Simulation summary

gas-phase dissociation AsH(iPr)⁻ → AsH + iPr⁻; ωB97M-V//ωB97X-D3(BJ) (remark: not checked against measurements); dissociation energy at 0 K 3.61 eV
unimolecular decomposition IrFCl₂⁻ → Cl + IrFCl⁻ in vacuum; ωB97M-V//ωB97X-D3(BJ) (remark: not checked against measurements); dissociation energy at 0 K 3.05 eV
the gas-phase dissociation CuHCl⁻ → CuH + Cl⁻; ωB97M-V//ωB97X-D3(BJ) (remark: not checked against measurements; the double hybrid and the other functionals disagree); dissociation energy at 0 K 2.34 eV
gas-phase fragmentation [BrNO]⁻ (weakly associated fragments) → [NO]⁻ + Br; ωB97M-V//ωB97X-D3(BJ) (remark: not checked against measurements); dissociation energy at 0 K 3.27 eV
the gas-phase dissociation CHFClI⁺ → CHFCl + I⁺; ωB97M-V//ωB97X-D3(BJ) (remark: not checked against measurements); dissociation energy at 0 K 2.49 eV
unimolecular decomposition CCl₂I₂⁻ → I + CCl₂I⁻ in vacuum; ωB97M-V//ωB97X-D3(BJ) (remark: not checked against measurements); dissociation energy at 0 K 1.20 eV
gas-phase dissociation Ge(OEt)2⁻ → Ge(OEt)⁻ + OEt; ωB97M-V//ωB97X-D3(BJ) (remark: not checked against measurements; a structure keeps a stray imaginary mode); dissociation energy at 0 K 3.51 eV
the gas-phase dissociation ZrHF⁻ → ZrF⁻ + H; ωB97M-V//ωB97X-D3(BJ) (remark: not checked against measurements); dissociation energy at 0 K 3.00 eV
gas-phase dissociation InMe(acac)⁺ → In(acac)⁺ + CH3, acac: acetylacetonato; ωB97M-V//ωB97X-D3(BJ) (remark: not checked against measurements); dissociation energy at 0 K 2.82 eV
the gas-phase dissociation Zn(OSiH3)⁺ → Zn⁺ + SiH3O; ωB97M-V//ωB97X-D3(BJ) (remark: not checked against measurements; the ion is at best metastable); dissociation energy at 0 K 2.69 eV
the gas-phase dissociation Ta(NEt2)⁻ → Ta⁻ + NEt2; ωB97M-V//ωB97X-D3(BJ) (remark: not checked against measurements; an atom's spin-orbit lowering may be too small); dissociation energy at 0 K 3.76 eV
gas-phase reaction RhF₂(OH)⁻ → RhF₂ + OH⁻; ωB97M-V//ωB97X-D3(BJ) (remark: not checked against measurements); dissociation energy at 0 K 3.35 eV
the gas-phase dissociation SbH2(SMe)⁺ → SbH2 + SMe⁺; ωB97M-V//ωB97X-D3(BJ) (remark: not checked against measurements); dissociation energy at 0 K 2.99 eV
the gas-phase dissociation Si(O)HMe⁺ → Si(O)H⁺ (rearranged) + CH3; ωB97M-V//ωB97X-D3(BJ) (remark: not checked against measurements; the ion is at best metastable); dissociation energy at 0 K -0.24 eV
unimolecular decomposition AlFCl₂⁻ → F + AlCl₂⁻ in vacuum; ωB97M-V//ωB97X-D3(BJ) (remark: not checked against measurements); dissociation energy at 0 K 5.31 eV
fragmentation pathway [RhF(NH₂)]⁺ → Rh(NH₂) + [F]⁺ (gas phase); ωB97M-V//ωB97X-D3(BJ) (remark: not checked against measurements; a ground state's spin is unsure); dissociation energy at 0 K 12.45 eV
fragmentation pathway [RuOI]⁺ → RuI + [O]⁺ (gas phase); ωB97M-V//ωB97X-D3(BJ) (remark: not checked against measurements; a ground state's spin is unsure; spin-contaminated); dissociation energy at 0 K 9.26 eV
reaction AlH₂I⁺(g) → AlH₂⁺(g) + I(g); ωB97M-V//ωB97X-D3(BJ) (remark: not checked against measurements); dissociation energy at 0 K 1.14 eV
the gas-phase dissociation PtMe2⁻ → PtMe⁻ + CH3; ωB97M-V//ωB97X-D3(BJ) (remark: not checked against measurements); dissociation energy at 0 K 2.28 eV
fragmentation pathway [IrOI]⁺ → IrI + [O]⁺ (gas phase); ωB97M-V//ωB97X-D3(BJ) (remark: not checked against measurements; a ground state's spin is unsure; spin-contaminated); dissociation energy at 0 K 9.03 eV
the gas-phase dissociation TaClBr4⁺ (rearranged) → TaBr4 + Cl⁺; ωB97M-V//ωB97X-D3(BJ) (remark: not checked against measurements); dissociation energy at 0 K 7.03 eV
the gas-phase dissociation Rh(acac)(cod)⁻ → Rh(cod)⁻ + acac, acac: acetylacetonato, cod: 1,5-cyclooctadiene; ωB97M-V//ωB97X-D3(BJ) (remark: not checked against measurements; a ground state's spin is unsure; the ion is at best metastable); dissociation energy at 0 K 4.19 eV
gas-phase dissociation RhCp(NH3)⁺ → RhCp⁺ + NH3; ωB97M-V//ωB97X-D3(BJ) (remark: not checked against measurements); dissociation energy at 0 K 1.86 eV
gas-phase reaction C₃F₃⁻ → CF₂ + C₂F⁻, parent molecule: trifluoropropargyl radical; ωB97M-V//ωB97X-D3(BJ) (remark: not checked against measurements); dissociation energy at 0 K 2.93 eV